Computed values

compound & space group & theory & formation energy per atom [eV per atom] & measured \\
\hline
orthorhombic RbH3Se2O6 & P2_12_12_1 & vdW-DF2 & -1.1 & - \\
orthorhombic NaB15 & Imma & vdW-DF2 & -0.1 & - \\
double perovskite EuBa2SbO6 & - & PBE0 & -2.6 & - \\
MnP-type cobalt monophosphide & - & optB86b-vdW & -0.6 & formation enthalpy = -125.5 kJ/mol (rhomb, 298 K) \\
hematite (diiron trioxide) & - & r2SCAN+D4 & -1.7 & formation enthalpy = -824.2 kJ/mol (α, 298 K) \\
tetragonal CdTl4I6 & P4/mnc & r2SCANh & -0.8 & - \\
TbIG (TbIG) & - & rev-vdW-DF2 & -2.3 & - \\
monoclinic tetrachlorotitanium (TiCl4) & P2_1/c & revPBE+D3 & -1.6 & - \\